Within DFT (r2SCAN), cubic Lu2Ca (Fd-3m) is found to have an imaginary part of the interband dielectric function at 3 eV of 4.6 and an imaginary part of the interband dielectric function at 5 eV of 2.5.